BEEF-vdW run on orthorhombic Mn2Ga2AlIn in Amm2 finished: calculated energy band gap = 0.00 eV
PET-OMat-S (machine-learned potential) run on orthorhombic Na2ZnBr4 in Cmmm finished: lowest optical-branch frequency at the BZ center (negative for an imaginary mode) = 28.53 cm^-1